Crystal	System	Functional	Remark	Result
amorphous SiO2 with 4.1 OH per nm²	reaction Mo(CO)6 → Mo(CO)5* + CO at a full inhibitor layer of butylphosphonic acid (bound by BuPO3H2 + OH* → PC4H10O3* + H2O; 3.4 per nm²), less one molecule per cell,, 1.45 nm² cell	ωB97M-V//r2SCAN+rVV10	not checked against measurements; from a constrained structure, not a true saddle; one patch of a glass that a learned potential made; the slab has a lower form	E_TS − E(separated reactants) 1.11 eV; transition-state energy relative to the adsorbed state 2.10 eV; E_TS(inhibited) − E_TS(uninhibited), each at its best site 0.89 eV
clean Ru(0001)	reaction [C4H7O]* + Hf(NEtMe)4 → NEtMe* + [C4H7O]Hf(NEtMe)3* (Hf(NEtMe)4 = tetrakis(ethylmethylamido)hafnium) at a full inhibitor layer of butanal (bound by butanal → C4H7O* + ½ H2; 3.8 per nm²), simulation cell cross-section 1.57 nm²	rev-vdW-DF2//r2SCAN+rVV10	not checked against measurements; from a constrained structure, not a true saddle	E_TS − E(separated reactants) 1.47 eV; transition-state energy relative to the adsorbed state 2.15 eV